DFT results

[r²SCAN] Pb3Ge11 [R3m] (remark: metallic, and in good metals electrons carry most of the heat; the lattice part leaves out scattering by electrons, so may be too high): softest optical mode frequency at q = 0 (negative if unstable) = 23.45 1/cm, directionally averaged lattice thermal conductivity κ_L at 300 K = 9.605 W/m·K, basal-plane (⊥ c) lattice thermal conductivity at T = 300 K = 11.86 W/m·K, orientation-averaged phonon thermal conductivity at 300 K for isotopically pure material = 10.20 W/m·K
[rigid-ion Morse (force field)] NiAs-type BaO [P63/mmc], +2.4% uniaxial strain along [1-100], other dimensions held: softest optical mode frequency at q = 0 (negative if unstable) = 81.40 1/cm
[r²SCAN] Sr2Ag3In [Cm], at 3 GPa: softest optical mode frequency at q = 0 (negative if unstable) = 64.36 1/cm
[PBEsol] Ni5Al3 [Im-3m]: softest optical mode frequency at q = 0 (negative if unstable) = -56.47 1/cm
[PBEsol] Sc4P3Se [Pm-3m]: softest optical mode frequency at q = 0 (negative if unstable) = 118.6 1/cm, electron-phonon coupling constant λ = 0.186, 300 K electron mean free path = 14.97 nm
[r²SCAN] Hf2In2N [R-3m], at a pressure of 8 GPa: softest optical mode frequency at q = 0 (negative if unstable) = 58.72 1/cm
[PBEsol] BeZn2S3 [R3m]: softest optical mode frequency at q = 0 (negative if unstable) = 69.22 1/cm, mean electronic dielectric constant ε_∞ = 5.813, directionally averaged lattice thermal conductivity κ_L at 300 K = 22.11 W/m·K, basal-plane (⊥ c) lattice thermal conductivity at T = 300 K = 23.23 W/m·K, κ_L,c(300 K) = 19.88 W/m·K, orientation-averaged phonon thermal conductivity at 300 K for isotopically pure material = 23.39 W/m·K
[PBEsol] Ga5Al3As8 [P3m1]: softest optical mode frequency at q = 0 (negative if unstable) = 29.22 1/cm, directionally averaged lattice thermal conductivity κ_L at 300 K = 25.38 W/m·K, basal-plane (⊥ c) lattice thermal conductivity at T = 300 K = 29.17 W/m·K, κ_L,c(300 K) = 17.79 W/m·K, orientation-averaged phonon thermal conductivity at 300 K for isotopically pure material = 25.67 W/m·K
[PET-MAD-S 1.6 (machine-learned potential)] FeB-type ZrGe: softest optical mode frequency at q = 0 (negative if unstable) = 97.65 1/cm
[PBEsol] TiNbSi2As2 [P4mm]: softest optical mode frequency at q = 0 (negative if unstable) = 124.1 1/cm
[r²SCAN] CaAuZn2Si [I4mm], -3.6% uniaxial strain along [100]: softest optical mode frequency at q = 0 (negative if unstable) = 90.98 1/cm
[PET-OMat-S+D3(BJ) (machine-learned potential)] MgZn2Cl6 [C2/m]: softest optical mode frequency at q = 0 (negative if unstable) = 61.76 1/cm
[PBEsol] GaVO4 [C2/m]: softest optical mode frequency at q = 0 (negative if unstable) = 86.37 1/cm, mean electronic dielectric constant ε_∞ = 5.628, directionally averaged lattice thermal conductivity κ_L at 300 K = 4.649 W/m·K, orientation-averaged phonon thermal conductivity at 300 K for isotopically pure material = 4.654 W/m·K, polarization-averaged long-wavelength refractive index = 2.372
[rVV10] Fe2BiNbO6 [R3]: softest optical mode frequency at q = 0 (negative if unstable) = -187.1 1/cm
[PBE0] MgBeZn2O4 [I-42m]: softest optical mode frequency at q = 0 (negative if unstable) = 173.3 1/cm
[PET-OMat-S (machine-learned potential)] PtAl4Ga [P4/mmm]: softest optical mode frequency at q = 0 (negative if unstable) = 101.4 1/cm